We ran a dielectric-dependent hybrid + spin-orbit coupling on the PbHfO₃/PbHf₀.₅Ti₀.₅O₃ heterojunction, (001) orientation, at the in-plane lattice constant of KTaO₃ and found that its valence band step from PbHf₀.₅Ti₀.₅O₃ to PbHfO₃ is -0.147 eV, its calculated energy gap of PbHfO₃ is 3.05 eV and its calculated energy gap of PbHf₀.₅Ti₀.₅O₃ is 3.25 eV.

We ran r²SCAN+rVV10 on the YPt₃ (110)/trigonal SiO₂ (01-11) interface and found that its d_min (film–substrate) is 2.19 Å.

When the Li₂O (111)/GdScO₃ (110) interface is calculated with r²SCAN+rVV10, the work of separation (WoS) is 0.969 J m⁻², the d_min (film–substrate) is 1.79 Å and the interface dipole is -1.54 eV.

We ran r²SCAN+rVV10 on bilayer ZrNBr (group 59) and found that its reversible work of separation per unit interface area is 0.223 J m⁻², its interfacial shear stiffness is 15.8 GPa/nm and its vertical gap between the layers' outermost atomic centres is 2.77 Å.

We ran r²SCAN+rVV10 with HSE06 band edges on SrCaSn (001) on a MoSe₂ (0001) substrate and found that its valence band step from MoSe₂ to SrCaSn is 1.01 eV and its conduction band step from MoSe₂ to SrCaSn is 0.223 eV.

We ran r²SCAN+rVV10 with HSE06 band edges on WSTe/PtSTe bilayer (remark: this method failed a lab check: barrier for holes) and found that its valence band step from WSTe to PtSTe is -0.264 eV.

We ran r²SCAN+rVV10 on Pm-3m SrTiO3(110) on Fdd2 Au2O3(110), fit 2 and found that its work of separation (WoS) is 1.59 J m⁻², its d_min (film–substrate) is 1.90 Å and its interface dipole is -0.216 eV.

When AlAs (110) on an YScO₃ (001) substrate is calculated with r²SCAN+rVV10 with HSE06 band edges, the valence band step from YScO₃ to AlAs is 2.70 eV and the conduction band step from YScO₃ to AlAs is -1.62 eV.

We ran r²SCAN+rVV10 on the MoB₂ (10-14)/tetragonal YSi₂ (101) interface, coincidence cell 2 and found that its work of separation (WoS) is 2.63 J m⁻², its d_min (film–substrate) is 2.03 Å and its Φ(MoB₂) − Φ(YSi₂) is 1.30 eV.

We ran r²SCAN+rVV10 on Fm-3m TiN(100) on Pm-3m KZnF3(100), fit 2 (remark: this method failed a lab check: work of separation) and found that its work of separation (WoS) is 1.24 J m⁻².

We ran r²SCAN+rVV10 on the Ni₅Ge₃ (001)/InGaN₂ (010) [wurtzite (10-10)] interface (remark: this method failed a lab check: work of separation) and found that its work of separation (WoS) is 2.60 J m⁻².

When the hexagonal MoTe₂ (0001)/SnSe (100) [Pnma] interface is calculated with r²SCAN+rVV10, the work of separation (WoS) is 0.395 J m⁻², the d_min (film–substrate) is 3.65 Å and the interface dipole is 0.00466 eV.

We ran r²SCAN+rVV10 with HSE06 band edges on SiS₂ (100) contacted by Ti₃SiC₂ (0001) (remark: this method failed a lab check: a barrier's change between two metals on one substrate) and found that its electron barrier height is 1.78 eV and its hole barrier height is 2.09 eV.

When the monoclinic MoTe₂ (001)/Cu (111) interface, coincidence cell 3 is calculated with r²SCAN+rVV10, the work of separation (WoS) is 1.14 J m⁻², the d_min (film–substrate) is 2.59 Å and the Φ(MoTe₂) − Φ(Cu) is -0.319 eV.

When the Pd₂Si/AlP (110) interface is calculated with r2SCAN, the interfacial energy is 1.14 J m⁻².

We ran r²SCAN+rVV10 on the NbIr₃ (110)/YScO₃ (100) interface (remark: this method failed a lab check: work of separation) and found that its work of separation (WoS) is 2.50 J m⁻².

When ZrSiO₄ (101) covered by Sb (0001) is calculated with r²SCAN+rVV10 with HSE06 band edges, the electron barrier height is 3.77 eV.

When the BaI₂ (100)/AlGaN₂ (100) [wurtzite (11-20)] interface is calculated with r²SCAN+rVV10, the work of separation (WoS) is 0.459 J m⁻², the d_min (film–substrate) is 2.77 Å and the interface dipole is 0.157 eV.

When I4/mmm In(001) on Cmcm ZrSi2(010) is calculated with r²SCAN+rVV10, the work of separation (WoS) is 2.09 J m⁻² and the d_min (film–substrate) is 2.71 Å.

When the MgI₂ (01-11)/Si (110) interface, coincidence cell 2 is calculated with r²SCAN+rVV10, the work of separation (WoS) is 0.632 J m⁻², the d_min (film–substrate) is 2.56 Å and the interface dipole is -0.139 eV.

When ZrSeS/WS₂ bilayer is calculated with r²SCAN+rVV10 with HSE06 band edges, the conduction band step from WS₂ to ZrSeS is -1.03 eV.

When Pb(001) on AlF3(11−20) (rhombohedral trifluoride structure) is calculated with r²SCAN+rVV10 (remark: this method failed a lab check: a work of adhesion's change between two substrates), the interfacial cleavage energy is 0.210 J m⁻², the work of adhesion (capped at twice the metal surface energy) is 0.208 J m⁻² and the angle of contact is 124 degrees.

When CrN (100) on a Sr₃P₄ (110) substrate is calculated with r²SCAN+rVV10 with HSE06 band edges, the valence band step from Sr₃P₄ to CrN is -0.175 eV and the conduction band step from Sr₃P₄ to CrN is -0.0575 eV.

We ran r²SCAN+rVV10 with HSE06 band edges on Xe (110) on a SrIn₂P₂ (0001) substrate and found that its valence band step from SrIn₂P₂ to Xe is -3.93 eV and its conduction band step from SrIn₂P₂ to Xe is 2.04 eV.